Computed values

HSE06 predicts that Ge substituting for C (next to 3 Ta and 3 V) in Ta3V2C5 [C2/m] (1 in 15) has a substitution energy of 2.79 eV.
r²SCAN+rVV10 gives an As$_{N}$ center (next to 1 Ge and 3 Si) in ZrGe$_2$Si$_3$N$_8$ [Imm2, No. 44] (1 in 16) (remark: doubtful: it includes the strain energy of another functional's geometry) a substitution energy of 3.95 eV.
HSE06 gives a P$_{O}$ center (next to 4 Ta) in magnesium tantalum oxide Mg$_3$Ta$_6$O$_{11}$ [P$\bar{3}$m1, No. 164] (1 in 22) (remark: doubtful: it includes the strain energy of another functional's geometry) a substitution energy of 6.76 eV.
r²SCAN+SOC predicts that a Cu$_{Ti}$ center in zirconium titanium telluride ZrTiTe$_4$ [P2/m, No. 10] (1 in 4) (remark: doubtful: it includes the strain energy of another functional's geometry) has a substitution energy of 3.35 eV.
r²SCAN+SOC gives a Hf$_{Ca}$ center in Ca-La compound CaLa$_5$ [P4/mmm, No. 123] (1 in 4) a substitution energy of 1.07 eV.
PBEsol predicts that Ta substituting for Co in C15 TiCo2 [Fd-3m] (1 in 16) has a substitution energy of 0.75 eV.
r²SCAN+D3(BJ) predicts that a Ge$_{C}$ center in Y$_2$CBr$_2$ [R$\bar{3}$m, No. 166] (1 in 7) has a substitution energy of 0.18 eV.
PBEsol gives Pb substituting for Cu in Cu2GaAlTe4 [I-42m] (1 in 8) (remark: doubtful) a substitution energy of 1.19 eV.